At the HSE06 hybrid DFT level, the (11-20) ScHfP2 surface (No. 166) (12.9 Å thick film) shows a calculated band gap of 0.0 eV.

According to HSE06 hybrid DFT, Ru3Ni (No. 187) has a calculated band gap of 0.0 eV.

At the HSE06 hybrid DFT level, the (101) Nb5AlSn2 surface (No. 140) (11.6 Å thick film) shows a calculated band gap of 0.0 eV.

According to HSEsol+SOC, Rb2LiIrH6 (No. 164) has a calculated band gap of 4.3 eV.

According to r2SCAN+D4, ordered Cs0.5Rb0.5SrSb (No. 99) has a calculated band gap of 1.6 eV.

According to HSEsol, the (110) CaMgAgGa surface (No. 216) (9.8 Å thick film) has a calculated band gap of 0.0 eV.

At the r2SCAN meta-GGA level, V3Cr3W2 (C2) shows a calculated band gap of 0.0 eV.

At the DFT (PBEsol) level, the (11-20) YNi4Ga2Al surface (No. 166) (6.0 Å thick film) shows a calculated band gap of 0.0 eV.

At the HSE06 hybrid DFT level, a thin (001)-oriented layer of Y3AlSe2 (≈13-Å-thick layer, indices in the ordered crystal's lattice basis) shows a calculated band gap of 0.0 eV.

According to HSE06 hybrid DFT, YSeO3F (No. 14) has a calculated band gap of 5.9 eV.

Experimentally, bulk InSb (ZnS type, F-43m) has a band gap of 0.17 eV (298 K). According to DFT-LDA, the (110) InSb-IV surface (No. 63) (4.3 Å thick film) has a calculated band gap of 0.0 eV.

At the HSE06 hybrid DFT level, the (11-20) HfTiInN surface (No. 164) (7.9 Å thick film) shows a calculated band gap of 0.0 eV.

At the DFT (PBEsol) level, ordered Cs0.5Rb0.5AuS0.5Se0.5 (No. 6) (remark: doubtful: it relaxed to a cell whose proportions differ from the given one's by over 8%) shows a calculated band gap of 1.2 eV.

According to r2SCAN meta-GGA, the (0001) RuIr3 surface (No. 194) (10.9 Å thick film) has a calculated band gap of 0.0 eV.

Experimentally, bulk LiYF4 (scheelite, I41/a) has a band gap of 10.0 eV. At the HSE06 hybrid DFT level, the (001) scheelite LiYF4 surface (10.7 Å thick film) shows a calculated band gap of 9.0 eV.

At the HSE06 hybrid DFT level, the (110) Zr2NbRh surface (No. 123) (11.6 Å thick film) shows a calculated band gap of 0.0 eV.

According to HSEsol, a (100) film of Au2Ag3 (about 10 Å thick, with Cd for the outermost Ag) has a calculated band gap of 0.0 eV.

According to r2SCAN+rVV10+SOC, the (100) surface of BaAg3Sn (I4mm) (9.9 Å film) has a calculated band gap of 0.0 eV.

At the r2SCAN meta-GGA level, the (100) BaAuSn3 surface (No. 107) (5.0 Å thick film) shows a calculated band gap of 0.0 eV.

At the HSE06 hybrid DFT level, the (110) V3Mo surface (No. 225) (4.2 Å thick film) shows a calculated band gap of 0.0 eV.

At the DFT (PBEsol) level, ordered Sc2Ni3Sn1.5Ge0.5 (No. 6) shows a calculated band gap of 0.0 eV.

According to LDA (VWN), SrIn2P2 (C2/m) (remark: doubtful: the result may owe much to the strain of another method's geometry) has a calculated band gap of 0.0 eV.

At the HSE06 hybrid DFT level, Hf6InGaN (P3m1) shows a calculated band gap of 0.0 eV.

According to HSE06 hybrid DFT, Zn5In2Te6Se2 (No. 8) has a calculated band gap of 1.4 eV.